Computed values

r2SCAN+rVV10 run on α-cristobalite SiO2(101) surface with 4.9 single silanol groups per nm², Cl atom (in AlClHO; bonded to Al) of the adsorbed product of the step O-AlCl2* + H2O → O-AlCl(OH)* + HCl (earlier: AlCl3 monomer binds at O-H and loses Cl as HCl), adsorbate coverage of 0.61 per nm² (remark: the product may have lower forms) finished: d_Cl-Al = 2.12 Å, vertical distance above the highest heavy atom of the adsorbate-free surface = 2.2 Å
PBE0-D3(BJ)//ωB97X-D3(BJ) run on gas-phase dissociative ionization e⁻ + PhNMe2 → C8H10N (SMILES [CH2]N(C)c1ccccc1) + H⁺ + 2 e⁻, parent molecule: N,N-dimethylaniline finished: Eth (thermochemical, 0 K) = 17.31 eV
r2SCAN with HSE06 band edges run on GeSi3 (P-4m2), N interstitial defect, ordered phase of the alloy (remark: a lower state may be missing; this method missed its lab check) finished: most positive thermodynamically stable charge state = 1 e, lowest stable charge state q = -1 e
r2SCAN+rVV10//rev-vdW-DF2 run on Mo(110) surface reaction Mo(acac)3* → Mo(CH3C(O)CC(CH3)O)(acac)2* + H*, acac: acetylacetonate (remark: the same calculation in rev-vdW-DF2 missed its lab check) finished: ETS − EIS, with the adsorbed reactant as initial state = 0.88 eV, transition-state level on the energy profile, with the gas-phase reactant as zero = -6.41 eV
r2SCAN + transition-state theory run on an O vacancy in amorphous In-Ga-Zn oxide (In:Ga:Zn = 5:1:6), 162-atom sample no. 2 (remark: a learned potential made the glass; not checked against measurements; corrected for the glass's own relaxation) finished: diffusion activation energy of the defect (charge state +2, 100–400 °C) = 1.39 eV, lg(D0 / cm² s⁻¹), charge state +2, Arrhenius fit over 100–400 °C = -0.2
transition-state theory on HSE06-D3(BJ)//r2SCAN+rVV10 run on m-ZrO2(-111) hydroxylated with 4.5 bridging OH nm⁻², reaction HfCp(OMe)3 → Hf(C5H5)(OMe)2* + OMe* (with one of the surface's OH pulled off it and onto the Hf; HfCp(OMe)3 = (cyclopentadienyl)trimethoxohafnium), 1.33 nm² supercell, gas pressure 10 Pa (remark: r2SCAN+rVV10 missed its lab check on sticking probabilities; includes a rearrangement of the surface; the product can fall back, so it assumes a further step that takes 1 s; the product is barely a minimum; with estimated vibrations) finished: log10 of the net rate per site in s⁻¹ at 150 °C, ignoring competing reactions = -11.0, log10 of the net rate per site in s⁻¹ at 250 °C, ignoring competing reactions = -8.7, log10 of the net rate per site in s⁻¹ at 350 °C, ignoring competing reactions = -7.1, log10 of the net rate per site in s⁻¹ at 450 °C, ignoring competing reactions = -5.9
rev-vdW-DF2 run on decomposition of surface-bound CH3CHCH2 to surface-bound CH2CHCH2 and H on Ir(211) with 3.7 coadsorbed O atoms per nm², surface cell area 1.09 nm² (remark: this method missed its lab check on clean surfaces' barriers; the barrier may be too high, as the path starts above the reactants' lowest state) finished: ETS − EIS, with the adsorbed reactant as initial state = 0.50 eV, transition-state energy relative to the separately adsorbed products = 0.81 eV, TS energy shift, covered minus clean surface, gas-referenced = 1.02 eV
optB88-vdW//r2SCAN+rVV10 run on amorphous Ta2O5 with 4.7 OH per nm², full inhibitor layer of ethanol (bound by EtOH + OH* → C2H5O* + H2O), 1.27 nm² cell, 4.7 molecules per nm² (remark: r2SCAN+rVV10 missed its lab check on layers' densities and losses; one patch of a glass that a learned potential made; the slab has a lower form) finished: average ΔE of reaction per molecule = -0.31 eV, ΔE_rxn for re-adsorbing the most weakly bound molecule = -0.01 eV
optB88-vdW//r2SCAN+rVV10 run on clean (111) surface of copper, reaction [C5H7O2]* + HfCp(NMe2)3 → NMe2* + [C5H7O2]Hf(C5H5)(NMe2)2* (HfCp(NMe2)3 = (cyclopentadienyl)tris(dimethylamido)hafnium) at a full inhibitor layer of acetylacetone (enol) (bound by Hacac → C5H7O2* + ½ H2; 2.7 per nm²), less one molecule per cell,, 1.48 nm² supercell (remark: not checked against measurements; an unconfirmed saddle) finished: transition-state energy relative to the separated reactants = -0.42 eV, ΔE‡ (from the adsorbed state) = 0.88 eV
r2SCAN-D4/SMD//B3LYP-D4 with no outer waters run on aqueous conversion of [NbOF(OH)4]²⁻ (octahedral, singlet) to [NbO2F(OH)2]²⁻ (trigonal bipyramidal, singlet), H₂O(l) used to balance the equation (remark: not checked against measurements) finished: standard-state Gibbs free energy change (25 °C) = 5.8 kJ mol⁻¹
HSE run on Sb adsorbed on free-standing monolayer 1T-PtSe2 (remark: such values missed their lab check) finished: E(+/0) - E_VBM = 0.44 eV, E_CBM - E(+/0) = 1.54 eV, absolute (+1/0) transition level (vacuum level = 0) = -5.69 eV, E(0/−) - E_VBM = 0.97 eV, E_CBM - E(0/−) = 1.01 eV, absolute (0/-1) transition level (vacuum level = 0) = -5.16 eV
r2SCAN+rVV10//PBE0-D3(BJ) run on gas-phase reaction PtO → Pt + O (remark: not checked against measurements; spin-orbit coupling is treated only roughly; a ground state's spin is unsure) finished: 298 K enthalpy of reaction = 418.3 kJ mol⁻¹